First-principles data

compound  space group  case  theory  net magnetic moment [μB per atom]
rhombohedral CoNiO₂  R-3m, No. 166  biaxially strained by +2.4% in the (11-20) plane  DFT-PBE  0.25